Computed values

[Si(C₂O₄)(OH)₃]⁻ + H₂O = [Si(C₂O₄)(OH)₄]²⁻ + H⁺ (aqueous), ligand, in any protonation state: oxalate by ωB97M-V/SMD//B3LYP-D4 with no outer waters and a literature proton hydration energy (remark: this method missed its lab check; the method's mean absolute error on like measurements is 4.1 log units) -> negative base-10 logarithm of the acid dissociation constant at 25 °C 12.2, standard Gibbs energy of reaction (Δ_rG°) at 25 °C 69.7 kJ mol⁻¹
monoclinic HfO₂ in P2₁/c, cobalt replacing hafnium (Co_Hf), charge +1, spin 1, about C1 symmetry, nucleus: O with 3 Hf at 2.04 to 2.17 Å, 4.01 Å from the atom with the most spin by HSE06 (remark: a lower, rearranged state exists; the ground state is unsure) -> isotropic hyperfine parameter a for ¹⁷O -3.99 MHz, ¹⁷O axial hyperfine parameter b with A∥ = a + 2b -3.45 MHz, electric quadrupole interaction constant eQV_zz/h of O-17 1.24 MHz, EFG asymmetry parameter η 0.75, N↑ − N↓ in the atom's Voronoi cell 0.037 electrons, net s-electron spin within the atom's projector augmented-wave sphere 0.001 electrons
initially clean Si(111)-(2×2) adatom–rest-atom surface after adsorption of 11.7 H atoms per nm², removal of one surface atom as SiH3(g), surface unit cell of 1.53 nm² by HSE06//r2SCAN+rVV10 (remark: not checked against measurements; a rebuilt layer, which a real surface needn't reach; an upper bound) -> minimum removal energy over the sites sampled, any ligands coming from the surface 2.92 eV
bare α-quartz SiO2(0001), closed by siloxane bridges, reaction HfCl4 → HfCl3* + Cl* (dissociative adsorption), surface cell area 1.44 nm² by ωB97M-V//r2SCAN+rVV10 (remark: not checked against measurements) -> pre-reaction adsorption energy, negative when bound -0.44 eV, E(product, best site found) − E(separated reactants) 2.81 eV
a free-standing (001) film of 6 cation layers cut from non-polar orthorhombic (Pbcn) ZrO2, indexed on a 5.0 × 5.6 × 5.2 Å cell, with 1 H2O taken up on each face per 28 Å² cell by one-shot HSE06 on r2SCAN+rVV10 orbitals and geometries (remark: this method missed its lab check; the Pbcn crystal isn't quite a minimum; it may have no barrier to the lower form; sensitive to the arrangement of H; only metastable; the k-mesh can miss a band edge) -> mean bulk-based ionization potential (IP) of the top and bottom surfaces 7.47 eV
V_O with 2 added F near the a-HfO₂/a-InGa₃Zn₂O₈ interface, a-InGa₃Zn₂O₈ side of interface 1, d = 0.7 Å by r²SCAN (remark: one site in one model; shallow levels aren't counted) -> stable defect charge from VBM to CBM of amorphous InGa₃Zn₂O₈ 0.00 e
H loss from cyclo[CH₂CH₂CH₂CH₂CH₂]* to the surface, giving cyclo[CH₂CH₂CH₂CH₂CH]* + H*, on Rh(211) by harmonic transition-state theory on RPBE//rev-vdW-DF2 -> lg(k_rev/s⁻¹) at 300 °C, site-normalised, unit coverages 6.4, log10 of the probability of reaction per surface impingement from the gas at 300 °C -10.7
decomposition of adsorbed CCHCHCC to adsorbed CHCHC and adsorbed C2 on the Ru(101̄5) surface by RPBE//rev-vdW-DF2 -> forward activation barrier from the adsorbed reactant 0.97 eV
zinc-blende AlSb, copper replacing aluminum (Cu_Al), 1×10²⁰ cm⁻³ of defects in the -2 charge state, neglecting phonon-carrier scattering by PBEsol (partly with r2SCAN force constants) + T-matrix and Boltzmann transport (remark: the same calculation in r2SCAN missed its lab check on dopants that give free carriers; the defect's scattering is probably a little low) -> lattice thermal conductivity (T = 300 K, boundary mean free path Λ_b = 20 nm) 3.99 W/m-K, lattice thermal conductivity (T = 300 K, boundary mean free path Λ_b = 100 nm) 8.58 W/m-K, lattice thermal conductivity (T = 300 K, boundary mean free path Λ_b = 1000 nm) 17.1 W/m-K
beta-Si₃N₄, phosphorus replacing silicon (P_Si), charge 0, spin 1/2, about C1 symmetry, nucleus: P with 4 N at 1.67 to 1.81 Å, part of the defect and with the most spin by PBEsol on HSE06 geometries (remark: this charge is never the stable one) -> N↑ − N↓ in the atom's Voronoi cell 0.348 electrons
diamond-cubic Ge in Fd3̄m, vacancy (Vac_Ge), at the measured lattice, charge -3, spin 1/2, about C1 symmetry, nucleus: Ge with 4 Ge at 2.46 to 2.52 Å, 5.63 Å from the atom with the most spin by PBEsol on HSE06 geometries (remark: probably depends on the cell's size; sensitive to the k-mesh; the isotropic part lacks core polarization) -> a_iso(⁷³Ge) -5.50 MHz, anisotropic ⁷³Ge hyperfine coupling constant b (A∥ = a + 2b) -0.88 MHz
freestanding rutile-type GeO₂ (P42/mnm) nanosheet with (101) faces and a thickness of 6 cation layers, both in-plane lattice parameters strained by -2%, bare faces by PBEsol on r2SCAN+rVV10 geometries (remark: not checked against measurements) -> surface energy (mean of both faces, relative to the equally strained crystal) 1.54 J m⁻², energy relative to the bulk rutile (P42/mnm) phase without strain 402.4 meV per cation, energy of the equally strained crystal that it was cut from relative to the bulk rutile (P42/mnm) phase without strain 44.8 meV per cation, unsigned vacuum potential jump ΔV_vac between opposite faces 0.00 eV